Simulation summary

RuO(chd) adsorbed on Ru(10-15) precovered with 11.8 O per nm² (1.35 nm² cell, chd: 1,3-cyclohexadiene) was studied in rev-vdW-DF2 (remark: this method missed its lab check on clean surfaces; the layer rearranges into a higher form than its reference, and a lower one may exist; an adsorbed state may be short-lived; the search may have missed a lower arrangement of the layer), where its E_form using solid Ru and CH4, H2O and H2 gases as references equals 6.82 eV.

Within optB88-vdW on rev-vdW-DF2 geometries, an ordered monolayer of the thiol C11H22S (R-SH → RS* + H*, R = undec-10-enyl, H* on a surface anion) on bare (10-10) surface of GaN (Γ = 2.43 molecules nm⁻², 2/cell) (remark: not checked against measurements) is found to have a ΔE_rxn per molecule (vs uncoated surface + gas, negative if favourable) of -3.85 eV.

Within PBEsol + harmonic transition-state theory on rescaled r2SCAN geometries and vibrations, migration of the phosphorus interstitial in titanium (Ti) (P6_3/mmc) (along the fastest diffusion direction, in the (001) plane) (remark: not checked against measurements; most of the impurity would be trapped at vacancies, so a measured diffusivity would be lower; reaching this path from the most stable site may cost more) is found to have a common logarithm of the diffusion constant in m² s⁻¹ at 100 °C of -12.0, a common logarithm of the diffusion constant in m² s⁻¹ at 400 °C of -9.2, a common logarithm of the diffusion constant in m² s⁻¹ at 800 °C of -7.9, an activation energy for diffusion from the Arrhenius slope at 400 °C of 0.48 eV and a log10 of the diffusion pre-exponential factor D_0 (m²/s) at 400 °C of -5.6.

An I atom (bonded to Hf, and to Hf of the surface) of intact adsorbed HfI4 on fluorinated monoclinic HfO2(-111), with 18.3 F per nm² (coverage 0.76 per nm²) was studied in HSE06 ΔSCF on r2SCAN+rVV10 geometries (remark: its lab check passed, but had no case like this; the surface is metastable, as it has a lower form; at best metastable, as a reacted form is lower; a bond of the surface opens), where its I 3d5/2 core-level binding energy (CLBE, from the surface's pre-adsorption vacuum level, aligned to one measured peak) equals 625.52 eV.

The zirconium–hydrogen complex (Zr(Al)–H(i)) in alpha-aluminum oxide (R-3c) (charge -1, spin 1/2, about C1 symmetry, nucleus: Al with 6 O at 1.82 to 1.98 Å, 3.63 Å from the atom with the most spin) was studied in PBEsol on HSE06 geometries (remark: the isotropic part lacks core polarization), where its a_iso(²⁷Al) equals 24.6 MHz and its axial part b of the aluminum-27 hyperfine interaction (A∥ = A_iso + 2b) equals 0.88 MHz.

oxygen interstitial near the heterointerface of an amorphous HfO2 film on amorphous InGaZnO4 (depth 0.5 Å in amorphous HfO2 measured from interface 1, bonds to 1 O and 1 Zn in the +2 charge state and to 1 Hf, 1 In and 1 Zn in the -2 state) was studied in r²SCAN (remark: one site in one model; one charge is only metastable; its depth differs with its charge; the same calculation in HSE06 missed its lab check), where its thermodynamic charge-state transition energy (0/-1) measured from the valence band top of amorphous InGaZnO4 equals 1.53 eV.

Within RPBE//rev-vdW-DF2, the reaction Rh(C2H4)2* → Rh(C2H4)* + C2H4* on Al/Rh-terminated RhAl(110) precovered with 5.9 AlCl per nm² (A = 1.01 nm²) (remark: the barrier may be too high, as the path starts above the reactants' lowest state; the layer rearranges into a higher form than its reference, and a lower one may exist; the barrier may be too low, as DFT didn't follow the whole path) is found to have an E_TS − E_IS, with the adsorbed reactant as initial state of 2.38 eV and a ΔΔE_TS (covered − clean, each vs. gas phase) of 1.64 eV.

Within ωB97X-D3(BJ), gaseous Pd(OH)(Me-amd)⁺ (doublet, cation of: (N,N'-dimethylacetamidinato)(hydroxo)palladium) is found to have a distance between the palladium and oxygen atoms of 1.867 Å, a shortest Pd–N bond length (central atom to ligand) of 1.970 Å, a longest Pd–N distance from the central atom to a ligand of 2.064 Å, a N–Pd–N angle of 64 °, a minimum bond angle θ(N–Pd–O) of 109 ° and a max. bond angle N-Pd-O of 172 °.

Within r2SCAN+rVV10, a freestanding rutile-type TiO2 (P42/mnm) nanosheet with (001) faces and a thickness of 10 cation layers (2×2 periodicity, each surface with 2 × (3 O swapped for 2 N) per 84 Å² cell) (remark: not checked against measurements) is found to have a separation of cation layers 1 and 2 (layer 1 at the face with the higher vacuum level) of 1.710 Å, a separation of cation layers 2 and 3 (layer 1 at the face with the higher vacuum level) of 1.295 Å, a separation of cation layers 3 and 4 (layer 1 at the face with the higher vacuum level) of 1.613 Å, a separation of cation layers 4 and 5 (layer 1 at the face with the higher vacuum level) of 1.383 Å, a separation of cation layers 5 and 6 (layer 1 at the face with the higher vacuum level) of 1.541 Å and a separation of cation layers 6 and 7 (layer 1 at the face with the higher vacuum level) of 1.464 Å.

Within BEEF-vdW on rev-vdW-DF2 geometries, an ordered monolayer of the carboxylic acid C13H23F3O2 (R-COOH → RCOO* + H*, R = 12,12,12-trifluorododecyl, H* on a surface anion) on bare monoclinic ZrO2(-111) (4.51 molecules per nm², 2 per cell) (remark: not checked against measurements) is found to have a ΔE_rxn per molecule (vs uncoated surface + gas, negative if favourable) of -1.91 eV.

A free-standing 0.8 nm thick (100) film of CuAl2 (I4/mcm) (8 atomic layers, both faces Al-terminated and cut 1.09 Å above the next Al layer, with 3.5 Cl atoms/nm² adsorbed in an ordered layer on the top face) was studied in PBEsol on rescaled r2SCAN geometries, where its DOS at E_F per conductor atom equals 0.346 states/(eV atom).

The calcium–calcium complex (Ca(Al)–Ca(Al)) in w-aluminum nitride (charge -1, spin 1/2, about Cs symmetry, nucleus: Al with 4 N at 1.84 to 1.91 Å, 2.99 Å from the atom with the most spin) was studied in r2SCAN on HSE06 geometries (remark: the isotropic part lacks core polarization), where its a_iso(²⁷Al) equals 0.63 MHz and its axial part b of the aluminum-27 hyperfine interaction (A∥ = A_iso + 2b) equals 0.41 MHz.

Within rev-vdW-DF2, the band of the symmetric C-H stretch of CH3 bonded to N (6 modes per cell) at the reacting site after the step O-H* + Mo(NMe2)4 → O-Mo(NMe2)3* + HNMe2 on OH-terminated α-cristobalite SiO2(101) with 4.9 single Si-OH groups per nm² (simulation cell of 1.6 nm²) (remark: such values missed their lab check in r2SCAN+rVV10; the product may have lower forms) is found to have an intensity-weighted mean harmonic frequency of 2882 cm⁻¹.

Nickel substituting for gallium in CuAu-I GaAlAs2 (ordered compound, μ_i set to the pure elements) was studied in r2SCAN with HSE06 band edges (remark: not checked against measurements), where its defect formation energy E^f for a mid-gap Fermi level equals 1.62 eV and its defect charge state q (E_F at midgap) equals -1 e.

Within r²SCAN, interfacial Pd in the Mo(110)/Ti-TiN(111) coincidence interface (Ti-terminated TiN) (solute coverage 1 atom per 0.98 nm², 14:13 coincidence cell, 0.8° rotation, TiN strained 0.2% and -2.7%) (remark: this method missed its lab check; an idealized interface, with no sites tried inside the TiN) is found to have an effect of solute on work of separation, per solute atom, Rice-Wang (positive = cohesion-enhancing, negative = embrittling), TiN-side fracture surface carrying the solute of -0.82 eV and a change in work of separation per unit area, solute on the TiN fracture surface of -0.13 J/m^2.

An O atom (neighbours Zn at 1.94 Å (which has 4 O), In at 2.02 Å (6 O), In at 2.08 Å (6 O)) in amorphous In-Zn-O with In:Zn = 5:1 (melt-quench model no. 3, without defects, 1 eV smearing, energy calibration from the experimental ZnO peak position) was studied in LAK with a full core hole on r2SCAN geometries (remark: such values missed their lab check; a learned potential made the glass), where its oxygen K-edge XAS onset (0.25 Mb cross-section threshold) equals 531.53 eV, its centroid energy of the O K-edge absorption spectrum between 528 and 548 eV equals 538.56 eV, its position of the 1st of 4 absorption peaks at the O K edge equals 533.1 eV, its E_peak (O K-edge XAS, 2nd of 4 peaks) equals 535.4 eV, its O K-edge XANES peak position (peak 3 of 4) equals 538.1 eV and its O K-edge XANES peak energy (peak 4 of 4) equals 544.6 eV.

Within binary-encounter-Bethe (BEB) theory on G0W0 levels//ωB97X-D3(BJ), gaseous InF2I (name: difluoroiodoindium) (remark: not checked against measurements) is found to have a total electron ionization cross section at 100 eV of 10.7 Å², a total electron ionization cross section at 200 eV of 9.03 Å², a total electron ionization cross section at 500 eV of 5.67 Å² and a total electron ionization cross section at 1000 eV of 3.55 Å².

The reaction SiH2CH3* + H* → SiH2* + CH4(g) (elimination from an adsorbed fragment; the group's CH3 leaves with the other site's H) at the two atoms of one dimer (Ge-SiH2CH3 and Ge-H) on H-terminated Ge(001)-(2×1) except at the reaction site (surface supercell of 2.56 nm²) was studied in HSE06-D3(BJ)//r2SCAN+rVV10 (remark: not checked against measurements), where its best-site reaction energy, products separated equals 1.02 eV.

Within optB88-vdW//rev-vdW-DF2, Si2H6* + Br* → SiH3SiH2* + HBr* over the Mo/Si-terminated (110) face of tetragonal MoSi2 (remark: the same calculation in rev-vdW-DF2 missed its lab check; an adsorbate has partly split) is found to have a barrier height from the separately adsorbed reactants of 1.16 eV.

O at an interstitial site in amorphous Ga-Zn oxide (Ga:Zn = 1:5 at. ratio) (at a site where it rests at charge 0 as a peroxide ion, with O bonded to Ga at 1.93 Å, Zn at 2.03 Å, Zn at 2.18 Å, and O bonded to Zn at 2.07 Å, Ga at 2.25 Å, Fermi level at the conduction band minimum, against ½O2) was studied in HSE06 (relaxed in HSE06) (remark: a learned potential made the glass; not checked against measurements, and a related check on crystals missed; one site in one model; includes a lasting rearrangement of the glass), where its formation energy at charge -1 equals -0.08 eV and its formation energy at charge -2 equals -1.48 eV.

A Zn atom (neighbours O at 2.00, 2.04, 2.10, 2.18 and 2.20 Å; nearest metal In at 3.09 Å) in non-crystalline In–Ga–Zn oxide with [In]:[Ga]:[Zn] = 4:1:1 (quenched, defect-free, sample ID 6) was studied in r2SCAN ΔSCF (remark: not checked against measurements; a learned potential made the glass), where its zinc 2p core-level binding energy minus its mean value in the film without defects equals -0.19 eV.

An O atom (neighbours Ga at 1.86 Å (which has 4 O), Zn at 2.00 Å (4 O), In at 2.19 Å (5 O), In at 2.57 Å (4 O); 2.23 Å from the defect) at an O vacancy (charge 0; the missing O was bonded to 2 In and 1 Ga; nearest metals In at 1.5 Å, In at 2.0 Å, Ga at 2.1 Å, Ga at 3.2 Å and Zn at 3.4 Å) in amorphous In-Ga-Zn oxide (In:Ga:Zn = 2:1:2) (1 eV broadening, energy scale calibrated to ZnO's measured peak) was studied in r2SCAN with half a core hole (remark: such values missed their lab check; a learned potential made the glass), where its oxygen K-edge XAS onset (0.25 Mb cross-section threshold) equals 531.63 eV, its centroid energy of the O K-edge absorption spectrum between 528 and 548 eV equals 538.56 eV, its position of the 1st of 3 absorption peaks at the O K edge equals 533.4 eV, its E_peak (O K-edge XAS, 2nd of 3 peaks) equals 535.8 eV and its O K-edge XANES peak position (peak 3 of 3) equals 541.9 eV.

A Zn atom (bonded to 4 O; 3.74 Å from the defect) at an O vacancy (charge 0; the missing O was bonded to 2 Ga and 1 Zn; nearest metals Zn at 1.6 Å, Ga at 1.7 Å, Ga at 1.7 Å, Ga at 3.2 Å and Ga at 3.7 Å) in amorphous Ga-Zn oxide (Ga:Zn = 5:1) was studied in LAK on r2SCAN geometries (remark: such values missed their lab check; a learned potential made the glass), where its electric quadrupole interaction constant C_Q(⁶⁷Zn) equals 16.2 MHz.

Within HISS, a sodium substitutional in carbon (C) (Fd-3m) (total magnetic moment 3 μB for q = 0 and 2 μB for q = -1) (remark: the spin is unsure; such values missed their lab check) is found to have a FWHM at 0 K of the luminescence from electron capture by a centre of charge 0 of 0.25 eV and an emission bandwidth at 0 K for hole capture by a center of charge -1 of 0.11 eV.